Calculated properties

r2SCAN meta-GGA predicts that M'-LuTaO₄ [#13] has a root mean square displacement (RMSD) of Lu along the crystallographic a axis at 298 K of 0.062 Å, a b-axis RMS displacement of Lu at 298 K of 0.068 Å, a root mean square atomic displacement (Lu, ∥ c, 298 K) of 0.064 Å, a root mean square displacement (RMSD) of Ta along the crystallographic a axis at 298 K of 0.056 Å, a b-axis RMS displacement of Ta at 298 K of 0.060 Å and a root mean square atomic displacement (Ta, ∥ c, 298 K) of 0.053 Å.
r2SCAN meta-GGA gives hexagonal La₃CrWO₆S₃ [#176] a root mean square atomic displacement (La, ∥ c, 298 K) of 0.076 Å, a square root of the mean-square displacement (MSD) of La along an axis normal to c at 298 K of 0.074 Å, a root mean square atomic displacement (Cr, ∥ c, 298 K) of 0.067 Å, a square root of the mean-square displacement (MSD) of Cr along an axis normal to c at 298 K of 0.071 Å, a root mean square atomic displacement (W, ∥ c, 298 K) of 0.060 Å and a square root of the mean-square displacement (MSD) of W along an axis normal to c at 298 K of 0.058 Å.